formula, space group, case, functional, remark, result
CaAgTe2, C2, -, r²SCAN, -, density 5.44 g/cm³; energy above competing phases 28 meV/atom; cohesive energy 3.35 eV/atom; states at Fermi level 0.17 per eV per atom
CuSiO3, Pmma, transition: Néel, HSE06 fit to orders, -, mean-field Néel temperature by the fit to orders in HSE06 25 K; Curie-Weiss temperature by the fit to orders in HSE06 17 K; magnon bandwidth by the fit to orders in HSE06 24 meV; magnon speed by the fit to orders in HSE06 2.1 km/s
Nb4TiTe2Se6, P6_3/mmc, -, r²SCAN, the magnetic order is undecided, magnetic moment 0.00 μB/atom
RuLiO3, R3c, -, HSE, -, calculated least direct gap 1.88 eV; density 5.42 g/cm³; energy above competing phases 35 meV/atom